{"compound": "TiMnO4", "space_group": "I-4m2, #119", "system": "Mn-site vanadium, 1 in 5", "method": "PBEsol", "substitution energy E_sub [eV]": -2.45}
{"compound": "Ti6Ir7Al16", "space_group": "Fm-3m, #225", "system": "Ta_Ti, 1 in 6", "method": "mBEEF", "substitution energy E_sub [eV]": 0.29}
{"compound": "Ag", "space_group": "Fm-3m", "system": "In substituting for Ag, 1 in 27", "method": "LDA", "remark": "doubtful: it includes the strain energy of another functional's geometry", "substitution energy E_sub [eV]": -0.18}
{"compound": "PbSnSSe", "space_group": "Cm, #8", "system": "Te_Se (next to 2 Pb and 3 Sn), 1 in 6", "method": "SevenNet-0 (machine-learned potential)", "remark": "doubtful: it includes the strain energy of another functional's geometry", "substitution energy E_sub [eV]": 0.40}
{"compound": "CdI3", "space_group": "C2", "system": "Se substituting for I (site 2 of 4), 1 in 36", "method": "r²SCAN+D3(BJ)", "remark": "doubtful: it includes the strain energy of another functional's geometry", "substitution energy E_sub [eV]": 1.57}
{"compound": "Ti4RuNi3Si4", "space_group": "Pm, #6", "system": "Bi_Si (site 4 of 4), 1 in 8", "method": "r²SCAN+rVV10", "substitution energy E_sub [eV]": 2.48}
{"compound": "θ-manganese mononitride", "space_group": "I4/mmm, #139", "system": "Cd_Mn, 1 in 16", "method": "r²SCAN+rVV10", "substitution energy E_sub [eV]": 3.13}
{"compound": "Y2NiZn", "space_group": "Fm-3m, #225", "system": "Pt_Ni, 1 in 8", "method": "PET-OMat-S (machine-learned potential)", "substitution energy E_sub [eV]": -1.77}